RPBE on rescaled r2SCAN geometries run on tantalum(III) nitride (P-6m2), brittle cleavage on a (10-10) plane containing an interstitial boron layer, WC-type, 1/4 B per primitive surface cell (2.95 per nm²), neutral, cleavage plane between layers spaced 1.70 Å, one side N-terminated, the other Ta-terminated (remark: not checked against measurements; may be of another magnetic state) finished: change in unrelaxed cleavage energy per B atom with respect to the pristine crystal = -1.77 eV, peak cohesive stress in unrelaxed cleavage, approximated by the stress at r2SCAN's peak-stress opening = 52.5 GPa, relative change in peak traction compared with the pure crystal, estimated at the r2SCAN peak opening = -5.0 %